DFT results

With DFT-PBEsol, we obtain for Co1 Mo1 Ru3 Ti3 in P4mm an elastic constant C44 of 97.35 GPa, a Poisson's ratio (Hill average) of 0.325, a longitudinal speed of sound in a polycrystal of 6.277 km/s, a transverse speed of sound in a polycrystal of 3.196 km/s and an elastic Debye temperature of 444.0 K.

With MACE-MPA-0 (machine-learned potential), we obtain for C4 Cr1 Ta2 Zr1 in R3m an elastic constant C44 of 192.7 GPa, a Poisson's ratio (Hill average) of 0.253, a longitudinal speed of sound in a polycrystal of 7.173 km/s, a transverse speed of sound in a polycrystal of 4.126 km/s and an elastic Debye temperature of 616.1 K.